formula  symmetry  system  method  remark  heat of formation [eV per atom]
BaSrYNbO₆  I4̄, #82  -  LAK  doubtful: it includes the strain energy of another functional's geometry  -3.45
GdMnRuSi₂  I4̄m2, #119  -  PET-OMat-S (machine-learned potential)  -  -0.75
Ag₂Au  P3̄m1, #164  -  r²SCAN  -  -0.04
Rb₄BeAsP  R3m, #160  -  rSCAN  -  -0.48
MnFe₄Pt₃  Pm, #6  -  rMS-RPBEl  doubtful: it includes the strain energy of another functional's geometry  -0.19
MgSc₃Cu₂  P4/mmm, #123  -  PET-OMat-S (machine-learned potential)  -  -0.19
Mg5Hf3  I4/mmm  -  r²SCAN  -  0.19
Fe₂Co₃Zn  P3̄m1, #164  -  r²SCAN  doubtful: it includes the strain energy of another functional's geometry  -0.13
ScCoBC  Pmm2, #25  -  MACE-MPA-0 (machine-learned potential)  -  -0.34
Ti₂ZrSiGe₅  C2, #5  -  SCAN+rVV10  doubtful: it includes the strain energy of another functional's geometry  -0.51
FeCoAl₂  I4₁/amd, #141  -  r2SCAN+rVV10  doubtful  -0.34
ZnGaSiN₃  Cc, #9  -  AM05  doubtful: it includes the strain energy of another functional's geometry  -0.86
BaSnCu₂P₂  P3̄m1, #164  -  WC  doubtful: it includes the strain energy of another functional's geometry  -0.39
AgCuCdSiSe₄  I4̄, #82  -  PET-OMat-S (machine-learned potential)  -  -0.37
BaVCoP₂  I4̄m2, #119  -  LDA  doubtful: it includes the strain energy of another functional's geometry  -0.92
InAlSe₂  C2/c, #15  -  r²SCAN  -  -0.81
NaZnI₃  C2/m, #12  -  r2SCAN+rVV10  -  -1.15
MgSnP₂O₈  C2/m, #12  -  MS-B86bl  doubtful: it includes the strain energy of another functional's geometry  -2.13
Pb₃SnSeSTe₂  Pm, #6  Pm atomic arrangement with 40% mixed pairs  GGA-PBEsol  -  -0.41
Sc₄Co₃  R3̄m, #166  -  GGA-PBEsol  -  -0.27
Ti₃SnO  Pm3̄m, #221  -  r²SCAN  doubtful  -1.29
LiBaAgHfS4  P-42c  -  HSE  -  -1.51
Li₃MoO₃H₃  R3, #146  -  TM  doubtful: it includes the strain energy of another functional's geometry  -1.22
Zr₂ScN  P6₃/mmc, #194  -  r²SCAN  doubtful: it includes the strain energy of another functional's geometry  -0.97
Sr2CaMgCu4As4  C2/m  -  BEEF-vdW  doubtful: it includes the strain energy of another functional's geometry  -0.66
Pb₄SnS₄Te  I4mm, #107  -  PET-OMAD-S (machine-learned potential)  -  -0.46
Ni₂N  P4₂/mnm, #136  -  RPA@r2SCAN  -  0.30
Ta₂Co₂AlSb  I4̄2d, #122  -  GGA-PBEsol  -  -0.40
W₂Pt₂S₃Se₅  Pm, #6  -  r2SCAN+rVV10  -  -0.48
Nb4Mn4Ni4Tl3Ga  P-43m  -  TM  not the ground state; doubtful  0.11
MoWB4  R-3m  R-3m order with 14% unlike pairs  PET-OMat-S (machine-learned potential)  -  -0.39
AuCuS  Cmcm, #63  -  r2SCAN+D4  doubtful: it includes the strain energy of another functional's geometry  -0.16